Calculated properties

Task: estimate the PET-OMAD-S (machine-learned potential) result for Al₄PAs₃ [R3m].
Answer: elastic stiffness c44 32.46 GPa, polycrystalline Poisson's ratio ν (Hill average) 0.277, empirical-model Hv 5.621 GPa, polycrystalline P-wave velocity 5.962 km/s, isotropic aggregate VS 3.313 km/s and Debye temperature ΘD from the average sound velocity 390.5 K

Task: estimate the LDA result for Ga₂Al₃As₅ [Cm] (under uniaxial strain of -1.6% in the [100] direction).
Answer: strain energy 2.343 meV per atom and uniaxial stress (tension positive) -2.107 GPa

Q: What does PBEsol give for Ba₄SbAs [P4/mmm]?
A: The min. optical phonon freq. at Γ (imag. as negative) is 42.98 cm-1, the ab-plane electron-phonon resistivity at room temperature is 66.45 μΩ-cm, the c-axis electron-phonon resistivity at room temperature is 67.24 μΩ-cm, the λ is 0.292 and the electron mean free path (EMFP) at room temperature is 5.107 nm.

Q: What does r2SCAN give for Ti₄NbCo₅ [P4/mmm]?
A: The cell parameter a is 3.006 Å, the c lattice constant is 15.05 Å, the mass density is 7.071 g/cm³, the average nearest-neighbor distance ⟨dNN⟩ is 2.587 Å, the smallest first-neighbour distance of cobalt is 2.562 Å and the first-shell Co bond distance (max.) is 3.006 Å.

Q: What does PBEsol give for Mg2Zn2S2SeTe [Pm]?
A: The incompressibility is 56 GPa.

Task: estimate the HSE12s result for YAuCu [I4mm].
Answer: N(E) within ~0.2 eV of EF 0.319 states/eV per atom and Fermi velocity averaged over the Fermi surface 6.793 10⁵ m/s

Task: estimate the HSE06 result for EuCa2Zn2 [Cmmm].
Answer: min. optical phonon freq. at Γ (imag. as negative) 58.47 cm-1

Task: estimate the r2SCAN result for Sr₂Cr₃As₂O₂ [I4̄m2].
Answer: net spin moment 0.4 μB/atom

Q: What does PET-MAD-S 1.6 (machine-learned potential) give for Ga₃AlN₄ [P3m1] (+1.2% (0001) biaxial strain)?
A: The atomic volume is 11 Å3/atom.

Task: estimate the HSE06 result for InYAl [P6₃/mmc].
Answer: heat of formation -0.5 eV atom⁻¹

Q: What does MACE-MPA-0 (machine-learned potential) give for Ca₃ZnO₄ [I4/mmm] (remark: without LO-TO splitting)?
A: The highest phonon wavenumber at q = 0 (without LO–TO splitting) is 428 cm-1.

Task: estimate the HSE03 result for ScC₂ [P6/mmm] (in the unit cell of ScB₂).
Answer: N(E) within ~0.2 eV of EF 0.414 states/eV per atom and Fermi velocity averaged over the Fermi surface 6.961 10⁵ m/s

Task: estimate the HSE06 result for MgZn₃Se₃Te [Amm2].
Answer: calculated VBM–CBM gap 2.2 eV

Q: What does optB88-vdW give for orthorhombic SiS₂?
A: The calculated VBM–CBM gap is 2.4 eV.

Q: What does r2SCAN give for V4InAlC2 [P-6m2]?
A: The mass density is 6.114 g/cm³, the average nearest-neighbor distance ⟨dNN⟩ is 2.217 Å, the cell parameter a is 2.949 Å, the c lattice constant is 13.33 Å and the Al-site bond length averaged over the 12 nearest neighbours is 2.844 Å.

Q: What does PBEsol give for Nb₆CN₂ [P3̄1m]?
A: The isotropic aggregate VS is 3.940 km/s and the Debye temperature ΘD from the average sound velocity is 551.7 K.